First-principles data

[r²SCAN] K2AgCuF6 [Fm-3m]: volume per atom = 15 Å³/atom